Calculated properties

Crystal	Space group	System	Method	Remark	Result
2H-WS2	P6_3/mmc, no. 194	cobalt incorporated on the tungsten sublattice, substituted fraction x = 1/8	HSE06+D3(BJ)	-	largest spin moment on one atom 2.118 μB
tetragonal MgHfZrZn(110) surface	P4mm, no. 99	slab thickness = 8.7 Å	r²SCAN+SOC	-	density of states within about 0.2 eV of the Fermi level 0.832 states/eV per atom
Y6Mg3ZnGa2	Cm	-	PBEsol	-	energy of formation -0.33 eV per atom
monoclinic Tl4Cr2F2ICl5	C2/m, no. 12	-	SevenNet-l3i5 (machine-learned potential)	-	volume 27.4 Å³ per atom
trigonal InGa3N2As2(11-20) surface	P3m1, no. 156	slab thickness = 7.2 Å	HSE03	-	calculated smallest direct gap 1.041 eV
trigonal MnPbTeO6(11-20) surface	P312, no. 149	slab thickness = 10.2 Å	PBEsol+DMFT	not the ground state	calculated band gap 1.52 eV
VCr8	I4/mmm	(100) surface, 12.7 Å film	PBEsol	doubtful: a missing or small moment may come from starting with too little spin, or none	density of states within about 0.2 eV of the Fermi level 1.050 states/eV per atom
rhombohedral In3Ga2N5	R3m, no. 160	sulfur incorporated on the nitrogen sublattice (site 3 of 5), dopant: S, 20%	r²SCAN+D4	doubtful	net spin moment of the cell 0.292 μB; largest spin moment on one atom 0.072 μB
monoclinic NaCr5Se8	C2/m, no. 12	neutral selenium self-interstitial, cell size N_atoms = 28	N12-SX	-	calculated widest gap near the Fermi level 0.981 eV; calculated gap between filled and empty levels 0.981 eV; net spin moment of the cell 30 μB; largest spin moment on one atom 2.934 μB
hexagonal Cr4InAlC2(11-20) surface	P-6m2, no. 187	slab thickness = 7.2 Å	PBEsol	-	surface energy 2.47 J/m²
hexagonal KPb2C2O6F	P6_3/mmc, no. 194	two-dimensional structure, thickness 1 layer	HSE06+D3	-	mean electron mass 1.41 electron masses
orthorhombic V3Ir5	Amm2, no. 38	silver incorporated on the iridium sublattice (site 2 of 3), substituted fraction x = 1/20	r²SCAN+SOC	doubtful: it includes the strain energy of another functional's geometry	substitution energy 1.99 eV
Rb3NbS2Te2	Fmm2	-	PBEsol	-	volume 37.4 Å³ per atom
monoclinic HfSe3	P2_1/m, no. 11	rhodium incorporated on the selenium sublattice (site 1 of 3), substituted fraction x = 1/24	r²SCAN+D3(BJ)-ATM	-	calculated gap between filled and empty levels 0.000 eV
monoclinic MgY2HfO6	P2_1/c, no. 14	neutral magnesium monovacancy, cell size N_atoms = 40	r2SCAN	-	net spin moment of the cell 2 μB; largest spin moment on one atom 0.308 μB
rhombohedral Sn5STe4(11-20) surface	R-3m, no. 166	slab thickness = 8.8 Å	LDA	-	calculated smallest direct gap 0.703 eV
Mg2La3In	C2/m	Sn substituting for In, 1 in 4	r2SCAN	-	lattice constant a 5.568 Å; lattice constant b 16.80 Å; lattice constant c 4.020 Å; mean distance from the doped site to its 8 nearest neighbours 3.390 Å; change in volume per atom -0.057 %
monoclinic TaNbNi2Al4	Cm, no. 8	tin incorporated on the tantalum sublattice, substituted fraction x = 1/4	r²SCAN+SOC	-	density of states within about 0.4 eV of the Fermi level 0.577 states/eV per atom
hollandite-type KCr4O8	-	neutral nitrogen interstitial defect, 26-atom cell, chemical potentials of the pure elements	r²SCAN+rVV10	doubtful: it includes the strain energy of another functional's geometry	defect formation energy 3.84 eV
AgInBi	Immm	(001) surface, 5.9 Å film	r²SCAN+SOC	-	density of states within about 0.2 eV of the Fermi level 0.615 states/eV per atom
orthorhombic CaInCl3	Cmcm, no. 63	neutral chlorine monovacancy (site 2 of 2), cell size N_atoms = 30	r2SCAN	-	net spin moment of the cell 1 μB; largest spin moment on one atom 0.146 μB
tetragonal FePd3Ni4	I4/mmm, no. 139	-	PBEsol+DMFT	-	calculated band gap 0.00 eV
hexagonal BaCaAs2	P-6m2, no. 187	-	HSE12	-	volume 31.3 Å³ per atom
cubic TiRuRhIn(110) surface	F-43m, no. 216	slab thickness = 6.6 Å	SevenNet-0 (machine-learned potential)	-	surface energy 1.40 J/m²